Simulation summary

bare W(110) versus amorphous Si3N4 with surface densities of 4.3 nm⁻² NH2 and 4.3 nm⁻² NH, initial uptake of W(CO)6 with no inhibitor, precursor gas at 10 Pa; transition-state theory on optB88-vdW//r²SCAN+rVV10 (no better than guessing on published processes) (remark: r2SCAN+rVV10 missed its lab check on sticking probabilities; first steps on ideal surfaces, not a film's selectivity; one patch of a glass that a learned potential made; the slab has a lower form; this approach missed its lab check on selectivity; uptake on W(110) may be too high); log10(R_W(110)/R_Si3N4) for uptake at 150 °C: 12.4; log10(R_W(110)/R_Si3N4) for uptake at 250 °C: 11.0; log10(R_W(110)/R_Si3N4) for uptake at 350 °C: 9.9